Simulation summary

formula & symmetry & case & theory & remark & result \\
\hline
lithia (Li2O) & P42/mnm & +2% biaxial strain in the (001) plane & HSEsol & - & computed smallest direct gap 4.766 eV \\
AlIn2PSb2 & I-4m2 & on the lattice of In2GaPSb2 & DFT (LDA) & doubtful: the gap is so narrow that the bands may be crossed or inverted & computed smallest direct gap 0.062 eV \\
AgNbO4Rb2 & I-42m & - & DFT-HSE06 & - & computed smallest direct gap 3.643 eV; hole mass (harmonic mean over directions) 2.035 m_e; elastic constant C11 42.66 GPa; elastic constant C12 34.28 GPa; elastic constant C13 31.73 GPa; elastic constant C33 86.22 GPa \\
BGa3N3P & P3m1 & - & r2SCANh & - & computed smallest direct gap 1.298 eV \\
magnesium hafnate (MgHfO3) & R3c & - & r2SCANh & - & computed smallest direct gap 6.795 eV \\
In2Al3P5 & I-4m2 & at 3 GPa & DFT-PBEsol & - & computed smallest direct gap 1.264 eV \\
AlGaN4Sc2 & P4/mmm & -1.2% biaxial strain in the (001) plane & LAK & - & computed smallest direct gap 1.451 eV \\
Li2O4SbTl & I-42m & - & HISS+SOC & - & computed smallest direct gap 3.681 eV; hole mass (harmonic mean over directions) 1.248 m_e; elastic constant C11 89.99 GPa; elastic constant C12 51.75 GPa; elastic constant C13 40.35 GPa; elastic constant C33 65.98 GPa \\